Formula  System  Theory  Remark  Energy to detach one atom as an isolated adatom [eV]
Ru_3 cluster on 1L-WS$_{2}$  most stable cluster geometry obtained, surface reaction not included  r²SCAN+rVV10  this method missed its lab check; rests on an intact structure that is metastable against reacting with the surface  1.70
a 6-atom Sb cluster on bare TiN(111), ending in Ti  lowest form found, unreacted with the surface  GGA-PBEsol  the same calculation in r2SCAN+rVV10 missed its lab check; includes a change of the slab's own moment; a larger cell may hold a lower, longer shape; the slab's magnetism may be an artefact  -0.08